Calculated properties

DFT-PBEsol run on CoRh3 (Cmmm) finished: volume = 13.2 A^3/atom